Simulation summary

compound; symmetry; functional; result
YSc5N6; C2/m, No. 12; r²SCAN; "electric field gradient Vzz at Y 0.42 ×10²¹ V/m²; electric field gradient asymmetry η at the yttrium nucleus 0.11"
NaCaRuCl6; P-31c, No. 163; r2SCAN+rVV10; "electric field gradient Vzz at Cl 14.8 ×10²¹ V/m²; electric field gradient asymmetry η at the chlorine nucleus 0.38; modulus of the chlorine nuclear quadrupole coupling e²Qq/h 29.3 MHz; max. NQR freq. (Cl) 15.0 MHz"
AgCuSnF6; P-31c, No. 163; r²SCAN; "electric field gradient Vzz at Sn 2.96 ×10²¹ V/m²; electric field gradient asymmetry η at the tin nucleus 0.00; electric field gradient Vzz at F 10.2 ×10²¹ V/m²; electric field gradient asymmetry η at the fluorine nucleus 0.60"
Gd3BiO7; Cmcm; r²SCAN; "electric field gradient Vzz at Bi 31.7 ×10²¹ V/m²; electric field gradient asymmetry η at the bismuth nucleus 0.35; modulus of the bismuth nuclear quadrupole coupling e²Qq/h 323 MHz; max. NQR freq. (Bi) 53.4 MHz"
MgMnHfS4; Imma, No. 74; r²SCAN; "electric field gradient Vzz at Mg -0.64 ×10²¹ V/m²; electric field gradient asymmetry η at the magnesium nucleus 0.98; modulus of the magnesium nuclear quadrupole coupling e²Qq/h 3.09 MHz; max. NQR freq. (Mg) 0.819 MHz; electric field gradient Vzz at Mn 3.13 ×10²¹ V/m²; electric field gradient asymmetry η at the manganese nucleus 0.11"
Sr2Zr3O8; C2/m; r²SCAN; "electric field gradient Vzz at Sr -4.48 ×10²¹ V/m²; electric field gradient asymmetry η at the strontium nucleus 0.06; modulus of the strontium nuclear quadrupole coupling e²Qq/h 33.1 MHz; max. NQR freq. (Sr) 5.51 MHz"
Sc4SiN3; P63/mmc, No. 194; r²SCAN; "electric field gradient Vzz at Si -9.33 ×10²¹ V/m²; electric field gradient asymmetry η at the silicon nucleus 0.00"
PbGe2I6; R-3m; r2SCAN+rVV10; "electric field gradient Vzz at Pb -1.38 ×10²¹ V/m²; electric field gradient asymmetry η at the lead nucleus 0.00; electric field gradient Vzz at Ge 0.44 ×10²¹ V/m²; electric field gradient asymmetry η at the germanium nucleus 0.00; modulus of the germanium nuclear quadrupole coupling e²Qq/h 2.11 MHz; max. NQR freq. (Ge) 0.351 MHz"